First-principles data

When the etch step (*O)2Si(CH3)2 + H2O(g) → (*O)2Si(CH3)(OH) + CH4(g) (H2O replacing CH3) on non-crystalline SiO2 carrying 4.1 Si-CH3 moieties per nm² (cleavage of the 1.85 Å bond of the Si initially coordinated by O at 1.64 and 1.65 Å and C at 1.84 and 1.85 Å, cell area 1.45 nm²) is calculated with HSE06-D3(BJ)//r2SCAN+rVV10 with a ωB97M-V cluster correction (remark: not checked against measurements; a better way to the gas may need less; may include the release of crowding strain; one patch of a glass that a learned potential made; one site of one small amorphous model), the desorption energy of the gas-phase product is 0.28 eV.